Calculated properties

formula; case; method; remark; adsorbate binding energy Eb (more negative = stronger binding) [eV]
WF6 on the clean, siloxane-closed (0001) surface of α-quartz SiO2; associative (non-dissociative) adsorption at 0.70 nm⁻²; ωB97M-V//r2SCAN+rVV10; not checked against measurements; -0.28
TiF4/hydroxylated m-HfO2(-111), OH density 2.3 nm⁻² terminal and 2.3 nm⁻² bridging; associative (non-dissociative) adsorption at 0.76 nm⁻²; ωB97M-V//r2SCAN+rVV10; "not checked against measurements; distant slab atoms move, so it may depend on the cell's size"; -2.96
MoF6 on NH2/NH-covered amorphous Si3N4 (4.3 and 4.3 per nm², respectively); associative (non-dissociative) adsorption at 0.86 nm⁻²; RPBE-D3//r2SCAN+rVV10; "not checked against measurements; the gap nearly closes, so it's sensitive to the cell and method; one small patch, and a learned potential made the glass; the surface is metastable, as it has a lower form; at best metastable, as a reacted form is lower in r2SCAN+rVV10"; -0.83
SiMe3(NHSiMe3) adsorbed on hydroxylated rutile SnO2(110), with 4.7 terminal OH and 4.7 bridging OH per nm²; associative (non-dissociative) adsorption at 0.78 nm⁻²; r2SCAN+rVV10; "not checked against measurements; depends on the slab's thickness"; -0.81